Simulation summary

According to HSE06+D3(BJ), As incorporated on the Te sublattice (site 2 of 2) in Ga8SSe5Te2 [#1] (1-in-4 replacement) (remark: doubtful) has a calculated largest eigenvalue gap in the neighborhood of the Fermi level of 1.386 eV.
At the r2SCAN level, the (100) AsCr2 surface [#129] (film 5.2 angstroms in thickness) shows a surface formation energy of 1.04 J/m2.
At the r2SCAN+D4 level, the (010) surface of Ga3P2As [Cc] (11.7 Å film) shows an electron affinity of 4.09 eV.
According to PET-OMAD-S+D3(BJ) (machine-learned potential), Pb incorporated on the Bi sublattice in Bi2Sb2Te3 [#166] (1-in-8 replacement) has a substitutional energy of 0.32 eV.
According to r2SCAN+SOC, Al4IrRh [#12] (remark: doubtful: it includes the strain energy of another functional's geometry) has a formation energy from the elements of -0.82 eV atom⁻¹.
At the r2SCAN level, Ge incorporated on the As sublattice in AsLaPt [#194] (1-in-12 replacement) shows a mean density of states in a window of roughly ±0.4 eV centred on E_F of 0.255 states/eV per atom.
At the PBEsol level, GeMn2 [#189] shows a bulk elastic modulus of 147 GPa.
At the LDA level, HfPtS12Zr4 [#12] shows a hole effective mass (harmonic mean over directions) of 0.898 m0.
According to HSE06, Mo substituting for Cu in Cu3N [Pm-3m] (1 in 24) has a calculated energy gap between occupied and unoccupied states of 0.108 eV and a M_tot per cell of 1 Bohr magnetons.
According to r2SCAN, the (100) AgBaMg surface [#129] (film 7.0 angstroms in thickness) has an electron work function of 2.72 eV.
At the HISS level, the (100) Pd2YZn4 surface [#136] (film 7.3 angstroms in thickness) shows an electron work function of 4.02 eV.
According to HSE06, a neutral Zr vacancy in AsPd5Zr [#123] (28-atom host supercell) has a mean density of states in a window of roughly ±0.4 eV centred on E_F of 0.234 states/eV per atom.
According to HSE06, a neutral Sb vacancy in CrPt6Sb [#123] (32-atom host supercell) (remark: doubtful) has a M_tot per cell of 16.75 Bohr magnetons.
According to DD-RSH-CAM, KTlS3 [Cc] has a calculated largest eigenvalue gap in the neighborhood of the Fermi level of 1.888 eV and a calculated energy gap between occupied and unoccupied states of 1.888 eV.
According to r2SCAN, the neutral Li interstitial in GaN8ScY6 [#166] (supercell size: 48 atoms, reference: pure elements) has an energy of formation of 1.51 eV.
At the PBEsol level, the (10-11) As2O6Ra surface [#162] (film 10.4 angstroms in thickness) (remark: doubtful: the cell isn't fully relaxed) shows a surface formation energy of 0.56 J/m2.
At the PBEsol level, a neutral Cu-on-Al antisite defect in Al4CuNi2Pt [#47] (supercell size: 32 atoms, reference: pure elements) shows an energy of formation of 0.86 eV.
According to HSEsol, the (0001) Au3CaZn3 surface [#176] (film 10.5 angstroms in thickness) (remark: doubtful) has a mean density of states in a window of roughly ±0.2 eV centred on E_F of 0.256 states/eV per atom.
At the mBEEF level, SnGe3Te4 [Amm2] shows a mean density of states in a window of roughly ±0.4 eV centred on E_F of 0.260 states/eV per atom.
At the PBEsol+DMFT level, the (110) Fe2GeHf surface [#225] (film 12.5 angstroms in thickness) shows a maximum dynamically screened moment of a d shell in the paramagnetic state of 0.972 Bohr magnetons, a largest instantaneous d-shell magnetic moment of 2.020 Bohr magnetons and a quasiparticle mass renormalisation of 1.859.
At the HSE06 level, As3Ca4Cd2PZn2 [#6] shows a formation energy from the elements of -0.80 eV atom⁻¹.
At the r2SCAN level, NbNi2Si4Ta3 [#8] shows a Nb–neighbour distance averaged over the 15 closest atoms of 2.903 Å and a Ta–neighbour distance averaged over the 15 closest atoms of 2.901 Å.
According to HSE06, the (100) Pd2Y3 surface [#127] (film 7.7 angstroms in thickness) has a calculated band gap of 0.00 eV.
At the PET-MAD-S 1.6 (machine-learned potential) level, AuLaPt2 [#63] shows a formation energy from the elements of -0.81 eV atom⁻¹.